DFT results

We ran r2SCAN on tetragonal Ni₉Re₇ (space group I4/mmm) and found that its formation energy from the elements is 0.10 eV atom⁻¹.
We ran r2SCAN+rVV10 on orthorhombic Er₂GaSe (space group Cmcm) and found that its volume per atom is 22.6 Å³/atom.
When rhombohedral AlCr₃Mn₂Se₈ (space group R3̄m) is calculated with HSE06, the computed direct gap E_g^dir is 1.91 eV.
When rhombohedral GeInSe (space group R3̄m) (temperature: 600, bands: hse06, carriers: holes, doping: 19) is calculated with r2SCAN's bands fitted to HSE06's (with spin-orbit coupling), the bandgap of the input band structure (HSE06 with SOC) is 0.76 eV.
When orthorhombic BeO₃Sr₂ (space group Cmce) is calculated with r2SCAN, the shear modulus is 56 GPa and the elastic modulus is 144 GPa.
We ran Boltzmann equation in r2SCAN, with Si's mass set to 79 on Y2SiSe (space group I41/amd) (temperature: 300, grain: 20, mass of: Si, mass: 79.0) (remark: without scattering by electrons; metallic, and in good metals electrons carry most of the heat; the lattice part leaves out scattering by electrons, so may be too high) and found that its b-direction κ_ph at 300 K from the Peierls–Boltzmann equation at the r²SCAN level, with one element assigned a different atomic mass is 26.95 W/(m K), its c-axis lattice thermal conductivity at 300 K from the Boltzmann transport equation in r2SCAN with the atomic mass of one element altered is 17.04 W/(m K) and its κ_l,avg (T = 300 K, grain size 20 nm, BTE/r2SCAN, mass of one species altered) is 6.99 W/(m K).
We ran r2SCAN on the (001) surface of VZn (space group P4/mmm) and found that its surface formation energy is 2.29 J m⁻².
We ran PBEsol on Y4Ge3 (space group I-43d) and found that its net magnetization is 0.00 Bohr magnetons per atom.
We ran r2SCANh on cubic O₈SiSn₆ (space group F4̄3m) and found that its high-frequency dielectric constant is 4.77, its lowest zone-center optical phonon frequency is -97 cm^-1 and its wavenumber of the highest vibrational mode at the Brillouin zone center with TO–LO splitting is 871 cm^-1.
When P4H2 (phase not stated) is measured, the formation enthalpy is 28.84 kJ/mol (298 K). We ran r2SCAN+rVV10 on monoclinic HP₂ (space group C2/m) and found that its formation energy from the elements is 0.00 eV atom⁻¹.
When SrZn2Al4 (space group Cmmm) is calculated with r2SCAN+rVV10, the density is 4.08 g/cm^3, the decomposition energy ΔE_d (compound minus competing phases) is 45 meV/atom, the atomization energy per atom is 3.10 eV atom⁻¹ and the density of states at the Fermi energy is 0.29 per eV per atom.
When orthorhombic Al₂La₃Sn₂ (space group Immm) is calculated with r2SCAN+rVV10, the bulk modulus B_0 is 62 GPa.
We ran Meep, on r2SCAN on cubic MnPtZn₂ (space group Fm3̄m) and found that its contrast for dense lines and spaces on the mask is 94.4 % and its mask ΔBF between two pitches is 7.5 nm.
When CaRuO3 (space group Pnma) (wavelength: 633, thickness: 10) is calculated with r2SCAN, for the best-conducting or the mean polarisation, the lowest plasmon energy for the electric field along the most conductive direction or averaged over directions is 1.36 eV.
We ran an optimally tuned hybrid (PBE-based, with a spin-orbit correction) on monoclinic KSb (space group P2₁/c) and found that its computed difference between the minimum direct gap and the fundamental gap with the optimally tuned hybrid functional is 0.02 eV.
When Mg2Ni3O8 (space group C2/m) is calculated with r2SCAN's bands fitted to HSE06's (with spin-orbit coupling), the bandgap of the input band structure (HSE06 with SOC) is 2.60 eV.
We ran HSE06 on orthorhombic Mg₅SSe₄ (space group Cmc2₁) and found that its volume per atom is 25.6 Å³/atom.
We ran r2SCAN+D4 on rhombohedral Sb₈Se₃ (space group R3̄m) and found that its shear modulus is 22 GPa and its elastic modulus is 55 GPa.
When orthorhombic In₅ZnZr₆ (space group Cmmm) is calculated with r2SCAN, the net magnetization is 0.00 Bohr magnetons per atom.
We ran r2SCAN on the (101̄0) face of hexagonal GaI₃O₉ (space group P6₃) and found that its surface formation energy is 0.45 J m⁻².
Experimentally, AgInS2 (phase not stated) has a band gap of 1.9 eV. When AgInS2 (space group P-4m2) is calculated with HSE06, the computed energy band gap is 1.33 eV.
When double perovskite O₆Sr₂TaY is calculated with MPB, on r2SCAN with the gap of HSE06, the shortest anomalous-dispersion wavelength λ_min of a waveguide is 599 nm.
We ran r2SCAN+rVV10 on orthorhombic CdMg₂S₄Zn (space group Pmn2₁) and found that its pressure coefficient of the mean refractive index is 1.34 10⁻³ per GPa, its maximum stress-optic constant C is 13.4 per TPa, its maximum acousto-optic figure of merit M_2 for longitudinal waves is 0.77 10⁻¹⁵ s³/kg and its max. Brillouin FOM (n⁷p²/ρv) is 46.2 10⁻⁹ m² s/kg.
When cubic Hf₃Ni₃Sb₄ (space group I4̄3d) is calculated with r2SCAN, of the electrons alone, at long wavelengths, the n_max − n_min is 0.000 and the refractive index n is 5.301.
We ran Boltzmann transport in two models of scattering (r2SCAN's bands fitted to HSE06's, with spin-orbit coupling) on BiCuTe2 (space group P3m1) (temperature: 600, bands: hse06, doping: 19) and found that its two-signed Seebeck coefficient S (T = 600 K) is 0.0 uV/K.
We ran r2SCAN on Li2EuGeSe4 (space group I-42m) and found that its max. atomic moment is 6.90 Bohr magnetons, its μ_0M is 0.00 T and its ferromagnetic stabilization energy relative to the lowest competing magnetic order is -2 meV per magnetic atom.
We ran r2SCAN, intrinsic part, bands filled at 300 K on trigonal BaSn₂ (space group P3̄m1) and found that its r2SCAN spin Hall conductivity with spin polarization parallel to the spin current is 129 ħ/e S/cm and its intrinsic spin Hall conductivity calculated with r²SCAN is 203 ħ/e S/cm.
When rhombohedral Ag₂Br₃ (space group R3̄c) is calculated with r2SCAN+rVV10, the computed energy band gap is 0.00 eV.
When cubic Cu₃Ho₃Sb₄ (space group I4̄3d) is calculated with HSE06 (remark: 4f levels left out), the computed energy band gap is 0.63 eV.
When monoclinic AgO is calculated with r2SCAN, the r2SCAN-BTE phonon thermal conductivity at 300 K, maximised over all directions is 8.30 W/(m K).
We ran r2SCAN on trigonal GaGeO₃ (space group P3̄1m) and found that its Debye average elastic wave velocity (v_m) is 3.86 km/s, its maximum sound velocity over all directions is 7.59 km/s, its minimum sound velocity over all directions is 2.68 km/s, its polycrystalline acoustic impedance is 33.5 MRayl and its κ_min (Cahill, 300 K) is 1.17 W/(m K).
When NdRe2Ge2 (space group C2/m) is calculated with phonons alone in PBEsol, at 300 K, the electronic mean free path ℓ at T = 300 K is 4.6 nm.